Relaxed structures from a DFT study of these cases:
- an N vacancy with added 2 H near the interface of Al2O3 on Al0.25Ga0.75N(0001)
- an N vacancy near the interface of Al2O3 on Al0.25Ga0.75N(0001)

They can include metastable forms and reference structures, such as a clean host or a free molecule. Learned potentials proposed many of the starting structures, and made any amorphous part.

A periodic cell (Al71Ga56H6N74O79, net moment 1 μB), relaxed in r2SCAN:
286
Lattice="11.4785 0 0 -0.4415 11.47 0 -0.3357 -0.4538 23.5157" pbc="T T T"
N 3.481 0.883 0.014
N 5.569 3.175 0.03
N 8.711 2.396 0.148
N 2.52 3.995 0.124
N 10.94 4.796 0.115
N 7.833 5.493 0.065
N 0.79 10.088 0.057
N 0.345 1.679 0.188
N 4.705 6.287 0.191
N 6.91 8.59 0.184
N 6.524 0.16 0.308
N 1.728 7.076 0.27
N 10.03 7.842 0.329
N 3.939 9.328 0.251
N 9.1 10.919 0.326
Al 5.164 1.453 0.724
Ga 2.17 2.174 0.721
Ga 10.465 3.004 0.743
Ga 7.338 3.716 0.688
Ga 4.313 4.463 0.763
Ga 1.211 5.25 0.805
Ga 9.56 5.997 0.811
Ga 6.527 6.76 0.78
Al 3.479 7.567 0.837
Ga 0.347 8.345 0.846
Ga 2.555 10.618 0.756
Ga 10.943 11.335 0.798
Al 8.269 0.716 0.876
Ga 8.653 9.088 0.897
Al 5.655 9.832 0.858
N 5.158 1.379 2.663
N 2.141 2.154 2.692
N 10.501 2.957 2.692
N 7.379 3.712 2.681
N 4.304 4.475 2.72
N 6.506 6.782 2.733
N 3.387 7.541 2.723
N 5.648 9.878 2.74
N 2.539 10.651 2.713
N 10.934 11.355 2.737
N 8.224 0.67 2.751
N 1.228 5.287 2.753
N 9.594 5.994 2.759
N 0.381 8.284 2.785
N 8.707 9.073 2.809
Al 6.488 0.168 3.336
Al 3.431 0.915 3.327
Ga 0.351 1.684 3.337
Ga 8.72 2.463 3.344
Ga 5.622 3.176 3.321
Ga 2.538 3.96 3.339
Ga 3.859 9.344 3.338
Ga 10.939 4.731 3.373
Ga 7.814 5.484 3.357
Ga 4.736 6.265 3.356
Al 1.675 7.025 3.369
Ga 10.051 7.787 3.37
Ga 6.934 8.561 3.403
Ga 0.793 10.095 3.379
Ga 9.146 10.874 3.376
N 6.51 0.15 5.233
N 3.393 0.867 5.239
N 0.297 1.699 5.289
N 8.77 2.457 5.297
N 5.627 3.182 5.277
N 2.536 3.95 5.29
N 10.921 4.683 5.33
N 7.791 5.511 5.309
N 4.777 6.284 5.315
N 1.662 7.003 5.265
N 10.012 7.802 5.317
N 3.832 9.357 5.284
N 0.808 10.09 5.321
N 9.155 10.806 5.321
N 6.97 8.53 5.351
Ga 11.37 -0.107 5.917
Ga 8.279 0.657 5.904
Ga 5.162 1.394 5.905
Ga 2.086 2.161 5.926
Al 10.492 2.936 5.929
Ga 7.394 3.699 5.919
Ga 4.309 4.473 5.904
Ga 1.217 5.223 5.949
Ga 9.587 5.989 5.911
Al 6.512 6.773 5.91
Ga 3.419 7.56 5.925
Ga 0.329 8.28 5.904
Al 8.716 9.054 5.913
Ga 5.62 9.842 5.915
Al 2.538 10.598 5.892
N 8.309 0.68 7.849
N 10.489 2.883 7.834
N 6.514 6.762 7.797
N 0.318 8.243 7.846
N 8.735 9.054 7.808
N 2.535 10.541 7.78
N -0.074 -0.085 7.866
N 5.155 1.383 7.853
N 2.034 2.192 7.893
N 7.414 3.651 7.873
N 4.264 4.447 7.85
N 1.253 5.187 7.93
N 9.594 5.957 7.854
N 3.425 7.605 7.884
N 5.575 9.843 7.862
Al 8.749 2.42 8.449
Ga 4.737 6.262 8.429
Ga 6.944 8.573 8.431
Ga 0.767 10.039 8.415
Ga 6.543 0.157 8.501
Ga 3.367 0.849 8.532
Al 0.302 1.651 8.504
Ga 5.608 3.161 8.47
Al 2.565 3.913 8.484
Ga 10.905 4.685 8.5
Ga 7.815 5.472 8.466
Ga 1.673 7.016 8.504
Ga 10.028 7.738 8.478
Al 3.841 9.375 8.488
Ga 9.193 10.841 8.468
N 8.799 2.458 10.332
N 4.721 6.246 10.347
N 6.704 0.128 10.424
N 0.23 1.639 10.45
N 5.591 3.161 10.416
N 2.645 3.857 10.408
N 7.776 5.469 10.419
N 9.999 7.671 10.43
N 6.928 8.622 10.365
N 3.831 9.502 10.4
N 0.69 9.877 10.378
N 9.295 10.797 10.406
N 10.889 4.675 10.48
N 1.69 6.985 10.485
H 1.684 9.818 10.607
Ga 2.133 1.94 10.883
Ga 7.39 3.642 10.907
Ga 1.263 5.127 10.891
Ga 8.427 0.64 11.034
Al 10.466 2.92 11.039
Al 4.374 4.486 11.002
Ga 6.471 6.804 10.966
Ga 3.479 7.623 11.014
Ga 8.733 9.06 10.965
Al 5.657 9.905 10.975
Ga 0.251 8.11 11.118
Ga -0.021 -0.211 11.161
Ga 5.245 1.354 11.154
Ga 9.498 5.939 11.164
Al 3.068 11.182 11.252
H 8.592 0.716 12.567
O 4.798 4.821 12.728
O 1.195 5.066 12.741
O 6.6 7.29 12.731
O 5.418 9.832 12.727
O 7.344 3.36 12.765
O 3.852 7.431 12.817
O 9.067 8.957 12.799
O 10.394 3.054 12.879
O 4.672 2.207 13.014
O 9.01 6.104 13.015
O 0.22 7.913 13.042
O -0.173 10.709 12.962
O 2.662 10.823 13.001
O 1.681 2.478 13.275
Al 8.152 7.646 13.537
Al 5.715 3.494 13.635
Al 8.769 2.882 13.739
Al 5.319 8.22 13.696
H 1.125 1.799 13.787
Al 0.365 3.816 13.756
Al 0.864 6.459 13.797
Al 4.292 10.698 13.805
Al 3.973 5.956 13.876
Al 10.561 9.219 13.91
Al 3.311 2.342 14.124
Al 1.209 11.124 14.193
O 8.651 1.33 14.635
O -0.361 5.4 14.595
O 2.379 6.234 14.711
O 6.98 8.549 14.747
O 5.525 0.417 14.82
Al 9.313 5.729 14.809
O 0.434 0.886 14.927
O 4.036 3.858 14.889
O 5.107 6.758 14.945
O 4.282 9.295 14.87
O 9.607 7.621 14.991
O 3.03 0.857 15.102
O 6.609 2.98 15.138
O 9.02 3.971 15.061
O 9.479 10.234 15.076
Al 10.15 0.491 15.216
O 0.767 9.691 15.158
Al 7.01 1.131 15.444
O 0.783 3.437 15.458
O 7.528 5.869 15.542
Al 8.01 9.56 15.819
Al 6.512 7.252 16.026
Al 7.486 4.169 16.216
Al 4.477 0.796 16.362
Al -0.144 4.788 16.397
O 7.263 11.026 16.386
Al 2.325 6.402 16.474
Al 0.562 1.976 16.553
Al 4.352 3.986 16.635
Al 4.037 9.053 16.559
O 10.344 1.305 16.744
O 9.733 5.71 16.826
O 2.511 8.144 16.762
Al 0.989 9.153 16.806
O 0.701 6.204 16.916
Al 9.651 7.501 16.918
O 6.135 1.348 17.048
O 7.993 8.204 16.983
O 3.841 2.363 17.131
O 5.31 7.966 17.235
O 5.936 4.504 17.287
O 10.799 8.817 17.306
O 3.936 10.688 17.292
O 3.243 5.192 17.364
O -0.224 3.433 17.593
O 8.491 3.713 17.679
Al 7.16 0.288 17.919
Al 9.621 2.391 17.945
O 1.517 1.333 17.956
O 1.568 9.837 18.387
O 8.498 1.105 18.616
Al 9.07 5.261 18.581
Al 3.288 2.275 18.815
O 9.722 7.137 18.867
Al 5.057 7.598 18.956
Al 10.267 9.23 18.986
Al 1.514 -0.05 19.101
Al 5.886 4.578 19.116
O 5.893 10.715 19.081
O 2.094 3.602 19.224
O 8.671 10.035 19.221
Al 4.072 10.594 19.213
O -0.64 10.945 19.177
Al 2.906 5.245 19.277
O 3.737 8.752 19.27
Al 0.264 3.377 19.364
O 4.636 5.945 19.363
O 1.674 6.586 19.383
O 3.392 0.559 19.459
O 10.552 2.063 19.489
O 4.783 3.209 19.547
O 10.632 4.863 19.518
Al 1.94 8.391 19.538
Al 9.834 0.399 19.57
O 7.536 5.141 19.598
Al -0.189 6.597 19.706
Al 7.095 9.611 19.724
O 6.496 8.014 19.806
O 0.111 8.452 19.959
O 1.57 -0.322 21.019
O 6.704 1.996 21.209
O 0.532 3.532 21.231
O 3.021 5.047 21.189
O 3.971 10.55 21.186
O 9.273 0.532 21.29
O 3.393 2.211 21.435
Al 5.216 2.849 21.434
O 5.788 4.682 21.41
O 2.04 8.61 21.351
O 8.925 3.769 21.477
Al 7.587 5.053 21.532
O 10.813 6.304 21.469
O 7.209 9.686 21.496
Al 3.169 0.389 21.557
O 8.01 6.851 21.611
O 4.812 7.574 21.598
O 10.002 9.206 21.617
Al 0.461 9.533 21.628
Al 10.579 4.477 21.72
Al 8.319 2.042 21.772
Al 2.225 3.557 21.763
Al 4.459 5.823 21.837
Al 6.613 7.997 21.758
Al 3.664 8.938 21.904
Al 9.617 7.469 22.022
Al 8.725 10.399 22.025
H 0.007 1.203 22.682
H 6.217 -0.314 22.798
H 1.355 6.64 22.765

A periodic cell (Al71Ga56H6N74O79, net moment 1 μB), relaxed in r2SCAN:
286
Lattice="11.4785 0 0 -0.4415 11.47 0 -0.3357 -0.4538 23.5157" pbc="T T T"
N 3.5 0.88 0.011
N 5.588 3.168 0.021
N 8.736 2.388 0.138
N 2.533 3.988 0.115
N 10.966 4.783 0.105
N 7.86 5.484 0.051
N 0.805 10.085 0.051
N 0.369 1.669 0.181
N 4.728 6.283 0.162
N 6.933 8.585 0.173
N 3.954 9.327 0.241
N 6.547 0.153 0.299
N 1.748 7.069 0.256
N 10.059 7.83 0.31
N 9.123 10.911 0.313
Al 5.187 1.445 0.714
Ga 2.19 2.168 0.718
Ga 10.492 2.991 0.734
Ga 7.364 3.706 0.672
Ga 4.331 4.461 0.74
Ga 2.572 10.614 0.749
Ga 1.234 5.244 0.798
Ga 9.589 5.988 0.797
Ga 6.549 6.75 0.755
Al 3.503 7.56 0.818
Ga 0.371 8.339 0.834
Al 5.676 9.823 0.843
Ga 10.964 11.328 0.794
Al 8.296 0.707 0.863
Ga 8.682 9.078 0.88
N 8.264 0.655 2.737
N 5.192 1.364 2.653
N 2.173 2.14 2.687
N 10.54 2.942 2.684
N 7.417 3.698 2.661
N 4.332 4.462 2.698
N 1.259 5.275 2.744
N 9.633 5.984 2.744
N 6.542 6.763 2.707
N 3.419 7.527 2.706
N 5.681 9.859 2.726
N 2.571 10.64 2.706
N 10.972 11.344 2.733
N 0.417 8.278 2.773
N 8.749 9.058 2.792
Al 6.528 0.15 3.311
Al 3.464 0.901 3.319
Ga 0.388 1.67 3.34
Ga 8.758 2.449 3.325
Ga 5.658 3.167 3.293
Ga 2.569 3.946 3.328
Ga 7.853 5.471 3.335
Ga 4.774 6.249 3.329
Ga 3.888 9.33 3.322
Ga 10.971 4.716 3.365
Al 1.705 7.014 3.355
Ga 10.094 7.774 3.362
Ga 6.978 8.539 3.374
Ga 0.831 10.084 3.381
Ga 9.188 10.857 3.365
N 6.567 0.121 5.203
N 3.439 0.848 5.233
N 5.676 3.171 5.246
N 1.694 6.988 5.249
N 0.347 1.681 5.296
N 8.82 2.438 5.276
N 2.571 3.928 5.279
N 10.957 4.663 5.321
N 7.844 5.493 5.285
N 4.828 6.259 5.284
N 10.072 7.787 5.312
N 7.033 8.496 5.32
N 3.871 9.333 5.273
N 0.865 10.081 5.328
N 9.216 10.783 5.311
Ga 8.341 0.637 5.869
Ga 5.221 1.377 5.85
Ga 2.136 2.141 5.939
Al 10.536 2.916 5.927
Ga 7.447 3.683 5.89
Ga 4.346 4.451 5.875
Ga 1.252 5.208 5.935
Ga 9.633 5.977 5.905
Al 6.564 6.745 5.887
Ga 3.461 7.519 5.885
Ga 0.381 8.277 5.917
Al 8.773 9.032 5.902
Ga 5.679 9.799 5.853
Al 2.593 10.584 5.905
Ga -0.493 11.345 5.935
N 8.38 0.651 7.812
N 5.261 1.362 7.785
N 10.532 2.857 7.834
N 7.475 3.635 7.84
N 4.297 4.414 7.816
N 9.644 5.954 7.849
N 6.572 6.72 7.776
N 3.473 7.535 7.832
N 8.802 9.032 7.799
N 5.651 9.768 7.787
N 2.63 10.531 7.819
N -0.003 -0.102 7.889
N 2.106 2.159 7.921
N 1.281 5.175 7.907
N 0.387 8.261 7.867
Ga 6.617 0.075 8.369
Al 8.783 2.39 8.435
Ga 5.667 3.156 8.405
Ga 4.796 6.213 8.4
Ga 7.02 8.521 8.411
Al 3.93 9.281 8.389
Ga 3.497 0.861 8.53
Al 0.36 1.641 8.528
Al 2.592 3.911 8.485
Ga 10.939 4.666 8.488
Ga 7.874 5.442 8.467
Ga 1.719 6.999 8.495
Ga 10.1 7.727 8.491
Ga 0.861 10.047 8.485
Ga 9.256 10.819 8.463
N 6.708 -0.024 10.282
N 8.763 2.404 10.327
N 5.606 3.124 10.341
N 4.811 6.153 10.316
N 7.028 8.54 10.349
N 4.056 9.183 10.28
N 2.619 3.964 10.387
N 7.836 5.415 10.428
N 10.098 7.669 10.446
N 0.758 9.964 10.449
N 9.295 10.79 10.407
N 0.226 1.662 10.461
N 10.886 4.649 10.457
N 1.721 7.001 10.475
H 3.419 9.853 10.708
Ga 5.366 1.211 10.833
Ga 7.368 3.605 10.929
Ga 1.232 5.179 10.899
H 1.639 10.246 10.875
Ga 8.391 0.586 11.012
Al 10.419 2.91 11.032
Al 4.379 4.433 10.971
Ga 6.537 6.739 10.966
Ga 3.542 7.43 11.011
Ga 8.807 9.027 10.972
Al 5.746 9.77 10.957
Ga 1.975 2.217 11.13
Ga -0.038 -0.172 11.182
Ga 9.552 5.93 11.175
Ga 0.347 8.178 11.157
Al 3.602 1.021 12.331
H 8.4 0.609 12.556
O 4.73 4.718 12.711
O 1.025 5.115 12.728
O 6.647 7.236 12.73
O 5.384 9.736 12.691
O 7.166 3.213 12.774
O 3.868 7.307 12.818
O 9.091 8.951 12.813
O 10.258 3.041 12.859
O 9.053 6.071 13.028
O -0.187 10.782 12.98
O 1.591 2.597 13.102
O 0.216 7.949 13.085
O 2.678 11.031 13.224
O 4.165 2.25 13.456
Al 8.197 7.626 13.561
Al 8.649 2.837 13.72
Al 5.506 3.39 13.677
Al 0.318 3.706 13.702
Al 5.321 8.097 13.687
Al 0.76 6.444 13.839
Al 4.309 10.563 13.829
Al 10.587 9.302 13.918
Al 3.916 5.84 13.956
Al 1.525 -0.132 14.302
Al 2.722 2.694 14.546
O 8.512 1.31 14.655
O -0.39 5.247 14.672
O 2.291 6.299 14.722
O 6.966 8.513 14.742
O 5.394 0.375 14.831
Al 9.273 5.666 14.845
O 5.103 6.699 14.948
O 4.29 9.185 14.872
O 0.216 0.931 14.996
O 8.888 3.919 15.045
O 3.886 4.163 14.981
O 9.601 7.558 15.009
O 9.404 10.22 15.087
O 6.423 2.98 15.182
O 0.698 9.804 15.179
Al 9.998 0.483 15.297
O 2.73 1.012 15.348
O 1.124 3.373 15.416
Al 6.877 1.112 15.457
O 7.508 5.857 15.565
Al 7.944 9.549 15.833
Al 6.484 7.229 16.035
Al 7.4 4.16 16.214
Al 4.333 0.846 16.347
Al -0.134 4.834 16.439
O 7.185 11.017 16.397
Al 0.528 1.913 16.548
Al 2.287 6.47 16.48
Al 4.008 9.059 16.569
Al 4.328 4.123 16.692
O 10.242 1.25 16.841
O 9.717 5.693 16.829
O 2.455 8.205 16.762
Al 0.95 9.231 16.81
Al 9.629 7.499 16.913
O 0.672 6.25 16.957
O 7.963 8.193 16.989
O 6.029 1.329 17.06
O 3.803 2.483 17.125
O 5.274 7.955 17.239
O 5.917 4.575 17.34
O 10.771 8.833 17.31
O 3.873 10.702 17.267
O 3.227 5.322 17.427
O -0.237 3.401 17.471
O 8.432 3.725 17.67
Al 7.084 0.298 17.927
O 1.443 1.389 18.04
Al 9.523 2.393 17.953
O 1.54 9.88 18.407
Al 9.057 5.264 18.568
O 8.399 1.122 18.662
Al 3.293 2.319 18.826
O 9.704 7.133 18.859
Al 5.041 7.606 18.965
Al 10.247 9.243 18.989
Al 1.485 -0.019 19.14
O 5.845 10.696 19.073
O 2.092 3.645 19.203
Al 5.889 4.595 19.174
O 8.646 10.049 19.195
Al 4.027 10.603 19.188
O -0.665 10.957 19.213
Al 0.268 3.345 19.296
Al 2.883 5.29 19.3
O 3.711 8.757 19.256
O 3.383 0.589 19.441
O 10.663 4.851 19.428
O 4.631 5.96 19.438
O 1.659 6.612 19.401
Al 9.793 0.411 19.542
O 10.485 2.101 19.459
Al 1.915 8.412 19.532
O 4.792 3.21 19.562
O 7.551 5.145 19.616
Al -0.197 6.59 19.673
Al 7.075 9.621 19.712
O 6.491 8.018 19.798
O 0.092 8.455 19.951
O 1.565 -0.302 21.034
O 6.714 1.99 21.216
O 0.532 3.498 21.195
O 3.004 5.055 21.201
O 3.954 10.559 21.17
O 9.283 0.531 21.279
O 2.031 8.626 21.345
O 3.393 2.216 21.43
Al 5.227 2.841 21.44
O 5.804 4.677 21.399
O 10.799 6.269 21.431
O 8.943 3.763 21.466
Al 7.609 5.053 21.533
O 7.21 9.696 21.484
Al 3.17 0.398 21.56
O 8.014 6.856 21.607
O 4.816 7.593 21.595
O 10.001 9.199 21.608
Al 0.456 9.541 21.625
Al 10.598 4.449 21.713
Al 6.621 8.004 21.747
Al 8.335 2.037 21.759
Al 2.219 3.554 21.753
Al 4.468 5.832 21.795
Al 3.66 8.949 21.893
Al 9.63 7.456 22.002
Al 8.732 10.399 22.011
H 0.034 1.19 22.675
H 6.243 -0.318 22.788
H 1.377 6.629 22.751

A periodic cell (Al71Ga56H6N74O79, charge -1), relaxed in r2SCAN:
286
Lattice="11.4785 0 0 -0.4415 11.47 0 -0.3357 -0.4538 23.5157" pbc="T T T"
N 3.497 0.888 0.011
N 5.585 3.177 0.015
N 7.853 5.494 0.047
N 8.732 2.399 0.135
N 2.528 3.997 0.113
N 10.963 4.791 0.126
N 0.802 10.091 0.051
N 0.365 1.679 0.184
N 4.724 6.29 0.165
N 6.933 8.595 0.169
N 3.956 9.334 0.238
N 6.546 0.162 0.297
N 1.746 7.074 0.261
N 10.054 7.84 0.31
N 9.121 10.923 0.307
Al 5.185 1.454 0.719
Ga 2.188 2.176 0.728
Ga 7.358 3.716 0.681
Ga 4.329 4.466 0.75
Ga 10.487 2.995 0.754
Ga 1.236 5.251 0.821
Ga 9.58 5.999 0.814
Ga 6.545 6.762 0.767
Al 3.5 7.568 0.828
Ga 0.368 8.345 0.845
Al 5.676 9.831 0.849
Ga 2.571 10.619 0.755
Ga 10.962 11.336 0.803
Al 8.293 0.716 0.87
Ga 8.679 9.089 0.889
N 8.264 0.66 2.739
N 5.193 1.369 2.651
N 2.172 2.144 2.688
N 10.538 2.945 2.696
N 7.417 3.704 2.664
N 4.329 4.466 2.702
N 6.539 6.768 2.716
N 3.416 7.528 2.711
N 5.682 9.862 2.725
N 2.569 10.641 2.704
N 10.969 11.348 2.735
N 1.26 5.277 2.76
N 9.63 5.987 2.755
N 0.415 8.276 2.779
N 8.746 9.063 2.798
Al 6.528 0.151 3.322
Al 3.463 0.903 3.327
Ga 8.755 2.452 3.348
Ga 5.656 3.173 3.307
Ga 3.889 9.332 3.333
Ga 0.39 1.671 3.363
Ga 2.571 3.943 3.355
Ga 10.97 4.719 3.389
Ga 7.849 5.473 3.358
Ga 4.768 6.251 3.353
Al 1.706 7.015 3.379
Ga 10.091 7.778 3.384
Ga 6.974 8.546 3.395
Ga 0.827 10.086 3.392
Ga 9.187 10.862 3.384
N 6.569 0.115 5.205
N 3.441 0.845 5.224
N 5.676 3.176 5.248
N 0.352 1.677 5.309
N 8.818 2.438 5.292
N 2.575 3.918 5.297
N 10.961 4.661 5.339
N 7.843 5.489 5.302
N 4.821 6.257 5.303
N 1.697 6.983 5.271
N 10.07 7.785 5.327
N 7.027 8.497 5.335
N 3.872 9.33 5.268
N 0.859 10.075 5.324
N 9.215 10.782 5.322
Ga 8.335 0.633 5.896
Ga 5.221 1.376 5.862
Ga 7.438 3.677 5.925
Ga 4.347 4.443 5.913
Ga 9.634 5.973 5.931
Al 6.559 6.742 5.909
Ga 3.461 7.531 5.924
Ga 0.385 8.278 5.945
Al 8.769 9.032 5.923
Ga 5.665 9.804 5.89
Al 2.592 10.582 5.911
Ga 2.149 2.122 5.985
Al 10.54 2.909 5.952
Ga 1.263 5.196 5.971
Ga -0.49 11.34 5.961
N 8.381 0.648 7.829
N 5.269 1.362 7.764
N 4.3 4.402 7.85
N 6.566 6.713 7.789
N 8.794 9.027 7.812
N 5.631 9.773 7.82
N 2.617 10.511 7.777
N -0.003 -0.115 7.905
N 2.128 2.12 7.942
N 10.538 2.848 7.851
N 7.467 3.625 7.872
N 1.298 5.144 7.941
N 9.646 5.946 7.872
N 3.473 7.547 7.869
N 0.389 8.248 7.89
Ga 6.603 0.096 8.41
Ga 4.785 6.211 8.426
Ga 7.003 8.522 8.423
Al 8.79 2.383 8.464
Ga 5.652 3.117 8.462
Al 2.605 3.849 8.543
Ga 10.948 4.653 8.514
Ga 7.867 5.435 8.489
Ga 1.721 6.977 8.522
Ga 10.099 7.728 8.508
Al 3.894 9.315 8.473
Ga 0.879 10.044 8.527
Ga 9.256 10.817 8.485
Ga 3.552 0.798 8.637
Al 0.382 1.628 8.565
N 6.685 0.005 10.309
N 4.776 6.181 10.338
N 8.765 2.405 10.353
N 5.56 3.068 10.411
N 2.646 3.839 10.448
N 7.824 5.407 10.447
N 6.995 8.538 10.353
N 3.891 9.379 10.373
N 9.294 10.784 10.424
N 0.213 1.643 10.474
N 10.897 4.64 10.48
N 1.724 6.956 10.495
N 10.108 7.686 10.462
N 0.935 10.022 10.496
Ga 5.112 1.076 10.88
Ga 7.342 3.571 10.93
Ga 1.275 5.099 10.914
Al 5.679 9.797 10.907
Ga 8.363 0.581 11.028
Al 10.44 2.889 11.043
Al 4.367 4.428 10.991
Ga 6.515 6.737 10.971
Ga 3.526 7.543 10.99
Ga 8.784 9.031 10.967
Al 2.627 10.866 11.03
Ga 0.009 -0.204 11.142
Ga 0.399 8.23 11.112
Ga 9.563 5.929 11.162
Ga 2.062 1.897 11.272
H 8.409 0.628 12.573
O 4.783 4.818 12.71
O 6.636 7.214 12.747
O 5.522 9.74 12.668
H 4.398 1.555 12.811
O 7.224 3.303 12.806
O 1.053 5.089 12.752
O 3.847 7.4 12.823
O 9.08 8.947 12.815
O 10.306 3.045 12.888
O 9.076 6.088 13.037
O 2.63 10.467 13.02
O -0.213 10.772 12.996
O 1.631 2.55 13.063
O 0.252 7.962 13.087
H 2.441 9.526 13.214
O 4.293 2.355 13.398
Al 8.18 7.626 13.541
Al 4.417 10.704 13.639
Al 8.702 2.884 13.725
Al 5.597 3.53 13.685
Al 0.386 3.672 13.705
Al 5.335 8.165 13.664
Al 0.771 6.438 13.822
Al 3.927 5.904 13.928
Al 10.565 9.276 13.904
Al 1.453 -0.125 14.279
Al 2.782 2.628 14.441
O 8.541 1.359 14.664
O -0.356 5.248 14.71
O 2.303 6.314 14.711
O 6.983 8.535 14.736
O 5.45 0.448 14.76
Al 9.299 5.696 14.827
O 4.331 9.336 14.793
O 3.938 4.17 14.927
O 0.221 0.94 15.021
O 5.079 6.778 14.957
O 9.637 7.586 15.011
O 2.838 0.878 15.108
O 8.915 3.96 15.069
O 9.415 10.239 15.091
O 6.457 3.035 15.2
O 0.723 9.808 15.177
Al 10 0.502 15.304
Al 6.907 1.178 15.438
O 1.231 3.302 15.374
O 7.512 5.896 15.557
Al 7.945 9.583 15.816
Al 6.486 7.27 16.019
Al 7.421 4.206 16.22
Al 4.367 0.819 16.266
O 7.206 11.056 16.384
Al 0.523 1.972 16.532
Al -0.171 4.938 16.489
Al 2.312 6.49 16.461
Al 4.037 9.103 16.475
Al 4.334 4.111 16.644
O 2.501 8.231 16.718
O 10.242 1.304 16.835
Al 0.973 9.229 16.802
O 9.704 5.757 16.854
Al 9.633 7.558 16.903
O 6.032 1.345 17.033
O 3.781 2.449 17.023
O 0.689 6.333 16.96
O 7.971 8.237 16.985
O 5.287 8.018 17.217
O 3.883 10.719 17.234
O 5.912 4.589 17.326
O 10.785 8.867 17.317
O -0.203 3.457 17.443
O 3.221 5.304 17.396
O 8.443 3.773 17.682
Al 7.089 0.324 17.91
O 1.48 1.38 17.975
Al 9.515 2.428 17.95
O 1.557 9.879 18.402
Al 9.043 5.32 18.584
O 8.4 1.154 18.657
Al 3.256 2.307 18.736
O 9.702 7.192 18.882
Al 5.042 7.638 18.936
Al 10.249 9.258 18.999
Al 1.499 -0.013 19.117
O 5.848 10.723 19.058
O 2.081 3.646 19.172
Al 5.869 4.615 19.156
O 8.65 10.082 19.196
Al 4.025 10.618 19.162
O -0.656 10.983 19.2
Al 0.26 3.405 19.293
Al 2.893 5.288 19.279
O 3.717 8.777 19.265
O 3.379 0.601 19.416
O 10.504 2.133 19.435
O 10.665 4.902 19.389
O 4.626 5.989 19.399
O 1.669 6.622 19.402
Al 9.801 0.437 19.531
O 4.756 3.228 19.511
Al 1.93 8.423 19.541
O 7.534 5.174 19.614
Al -0.191 6.623 19.681
Al 7.074 9.646 19.703
O 6.488 8.043 19.786
O 0.108 8.479 19.959
O 1.571 -0.292 21.023
O 6.715 2.029 21.192
O 0.53 3.548 21.185
O 3.014 5.056 21.182
O 3.955 10.579 21.163
O 9.286 0.556 21.269
O 3.394 2.226 21.433
Al 5.212 2.854 21.423
O 5.788 4.688 21.378
O 10.793 6.281 21.432
O 2.04 8.637 21.352
O 8.948 3.786 21.46
Al 7.597 5.067 21.533
O 7.209 9.714 21.477
Al 3.17 0.41 21.564
O 8.009 6.87 21.601
O 4.819 7.601 21.592
O 9.997 9.214 21.598
Al 0.464 9.553 21.629
Al 6.619 8.021 21.743
Al 8.33 2.058 21.761
Al 2.22 3.566 21.756
Al 10.597 4.469 21.756
Al 4.462 5.844 21.806
Al 3.668 8.965 21.892
Al 9.623 7.472 22.005
Al 8.732 10.419 22.006
H 0.026 1.199 22.678
H 6.242 -0.312 22.787
H 1.374 6.631 22.756
